Crystal & Symmetry & Case & Functional & Result \\
\hline
NiAuSnSb & - & (11-20)-oriented slab, film thickness ~10 Å, plane indexed on the ordered lattice, In replacing the outermost Sn atoms & HSEsol & WF 4.66 eV \\
Fr$_{2}$SiCl$_{6}$ & Fm-3m, #225 & Se dopant on a Cl site (SeCl), 1 out of 24 & DFT (PBEsol) & M$_{tot}$ per cell 1 μB; maximum atom-resolved spin moment 0.481 μB \\
WTiC$_{2}$ & P31m, #157 & (10-10) slab, 14.8 Å thin film & r2SCAN+SOC & surface energy σ 1.73 J/m² \\
Mg$_{2}$Sc$_{2}$Au$_{3}$Zn & P-4m2, #115 & Ag dopant on a Mg site (AgMg), 1 out of 8 & r2SCAN meta-GGA & electronic density of states near the Fermi level (within about 0.4 eV) 0.475 states/eV per atom \\
Ta$_{3}$Pt & Pm-3n, #223 & - & r2SCAN meta-GGA & formation energy from the elements -0.45 eV/atom \\
Mg$_{2}$HgZn$_{2}$Se$_{5}$ & I-4m2, #119 & - & PET-MAD-S 1.6 (machine-learned potential) & lowest optical phonon frequency at Γ (imaginary shown as negative) 27.86 cm-1 \\
Ti$_{2}$Cu$_{3}$Al & Cmmm, #65 & (010) slab, 19.0 Å thin film & r2SCAN meta-GGA & calculated VBM–CBM gap 0.00 eV \\
Pt$_{5}$Al$_{3}$ & Pbam, #55 & Ag dopant on a Pt site (AgPt) (next to 5 Al and 7 Pt), 1 out of 20 & DFT (PBEsol) & substitutional energy 1.21 eV \\